Compound & Symmetry & Functional & Remark & Bulk modulus B [GPa] \\
\hline
Cd$_{2}$Mg$_{3}$ZnTe$_{6}$ & P1, no. 1 & PET-OMat-S (machine-learned potential) & - & 35 \\
LaIrIn$_{3}$ & I4mm, no. 107 & DFT-PBEsol & - & 80 \\
Cs$_{3}$GaF$_{6}$ & P$\bar{1}$, no. 2 & PET-MAD-S 1.6+D3(BJ) (machine-learned potential) & - & 38 \\
Y$_{6}$Sb$_{3}$AsSe$_{2}$ & C2, no. 5 & PET-OMat-S (machine-learned potential) & - & 65 \\
Ba2TiMnO6 & Fm-3m & HISS & not the ground state & 198 \\
Nb$_{5}$Pb & Cmmm, no. 65 & DFT-PBEsol & - & 170 \\
GeSi$_{5}$ & P3m1, no. 156 & DFT-PBEsol & - & 90 \\
VMoSi$_{3}$Ge & Cm, no. 8 & DFT-PBEsol & - & 191 \\
K$_{2}$VCl$_{3}$F & Immm, no. 71 & PET-OMat-S (machine-learned potential) & not the ground state & 27 \\
BaMgPt$_{2}$Si & I$\bar{4}$m2, no. 119 & DFT-PBEsol & - & 91 \\
YAuOSe & Cmme & MACE-MPA-0 (machine-learned potential) & - & 66 \\
AuSn2Sb & R-3m & DFT-HSE06 & - & 64 \\
In$_{4}$NP$_{2}$As & R3m, no. 160 & DFT-HSE06 & - & 73 \\
BaSrNi$_{2}$Ru$_{2}$Ge$_{4}$ & C222, no. 21 & DFT-PBEsol & - & 75 \\
K$_{4}$AuICl$_{2}$ & P2/m, no. 10 & DFT-PBEsol & - & 15 \\
TaMoRuPt & Pmmm, no. 47 & DFT-PBEsol & - & 290 \\
InPt$_{2}$Si$_{2}$ & C2/m, no. 12 & DFT-PBEsol & - & 151 \\
NiAlF$_{6}$ & C2/m, no. 12 & rVV10 & - & 52 \\
ordered Ba$_{0.25}$Ca$_{0.75}$Te & Pm$\bar{3}$m, no. 221 & PBEsol+D3 & - & 40 \\
LaIBr$_{2}$ & Cmc2$_{1}$, no. 36 & HSE06+D3(BJ) & - & 25 \\
In$_{3}$GaP$_{3}$Sb & Pmm2, no. 25 & MACE-MPA-0 (machine-learned potential) & - & 57 \\
ScTaTiFe$_{3}$ & I4/mmm, no. 139 & PET-OMat-S (machine-learned potential) & - & 168 \\
SnGe$_{8}$Si$_{3}$ & P3m1, no. 156 & DFT-PBEsol & - & 69 \\
BiSbTe$_{3}$ & P2$_{1}$/m, no. 11 & DFT-PBEsol & - & 23 \\